Simulation summary

Crystal; Symmetry; Theory; Refractive index extrapolated to infinite wavelength; High-frequency dielectric constant; Optical constant n at 589 nm; Optical anisotropy Δn in the long-wavelength limit; Δn(589 nm); Photon energy at which the direct absorption coefficient reaches 1 μm⁻¹ [eV]
C20H10ClFN2O; P-1; r²SCAN+rVV10 shifted to the HSE06 gap; 2.01; 4.02; 2.38; 0.567; 1.104; 2.15